1. clean AlN(10-10), reaction GeH4(g) → GeH3* + H* (dissociative adsorption; GeH3 goes to the N atom and H to the Al atom) at two bonded surface atoms (bare Al and bare N), 1.23 nm² cell: r2SCAN+rVV10 Ge-N distance at the transition state (a bond that the reaction forms) 2.36 Å, H-Al distance at the transition state (a bond that the reaction forms) 1.75 Å, Ge-H distance at the transition state (a bond that the reaction breaks) 1.71 Å, lower bound on the transition state's imaginary frequency 163 cm-1